compound & system & functional & remark & equilibrium trap charge state with E$_F$ at E$_v$ of Si [e] & charge state of lowest formation energy at the Si conduction band minimum [e] \\
\hline
SiO2 on Si(001) (model 2) & Si dangling bond (backed by three Si, a centre of the Pb family) near the interface, 1.3 Å into the Si from interface 2 & DFT-HSE06 & one site in one model; shallow levels aren't counted & 0.00 & -1 \\